DFT results

[r²SCAN molecular dynamics] Cl-passivated 2×1 Si(100) surface with each dimer atom capped by a single Cl, one impact of a neutral 25 eV Xe atom, incident along the normal, aimed at a point 0.1 Å from the highest Si atom, on a line that passes 0.75 Å from Cl 1.9 Å above the top and 0.10 Å from Si at the top, slab at 0 K, depths below the host's highest atom, negative above it (remark: one trajectory, not a mean): kinetic energy of the projectile (at 1.3 fs) = 25.02 eV, kinetic energy of the projectile (at 11.6 fs) = 24.96 eV, kinetic energy of the projectile (at 22.3 fs) = 24.33 eV, kinetic energy of the projectile (at 33.4 fs) = 20.89 eV, kinetic energy of the projectile (at 43.4 fs) = 14.40 eV, kinetic energy of the projectile (at 46.2 fs) = 12.74 eV
[r²SCAN molecular dynamics] bare W(100), one impact of a neutral 25 eV He atom, incident along the normal, on a line that passes 1.81 Å from W at the top and 1.89 Å from W at the top, slab at 0 K, depths below the host's highest atom, negative above it (remark: the total energy wasn't well conserved; one trajectory, not a mean): kinetic energy of the projectile (at 169.1 fs) = 7.15 eV
[r²SCAN molecular dynamics] amorphous SiO2 with fluorine, reconstructed, one impact of a neutral 25 eV H atom, incident along the normal, on a line that passes 0.56 Å from F 1.4 Å below the top and 0.92 Å from Si 2.3 Å below the top, slab at 0 K, depths below the host's highest atom, negative above it (remark: one trajectory, not a mean; a learned potential made the glass): kinetic energy of the projectile (at 0.1 fs) = 25.02 eV, kinetic energy of the projectile (at 1 fs) = 24.96 eV, kinetic energy of the projectile (at 2 fs) = 24.53 eV, kinetic energy of the projectile (at 2.9 fs) = 22.49 eV, kinetic energy of the projectile (at 3.9 fs) = 15.26 eV, kinetic energy of the projectile (at 5.1 fs) = 16.48 eV
[r²SCAN molecular dynamics] restructured bare β-Si3N4(0001) surface, one impact of a neutral 5 eV Cl atom, incident along the normal, on a line that passes 1.78 Å from N 0.8 Å below the top and 0.46 Å from Si 1.9 Å below the top, slab at 0 K, at the moment of the greatest force on the projectile (remark: the total energy wasn't well conserved; one trajectory, not a mean): kinetic energy of the projectile = 0.86 eV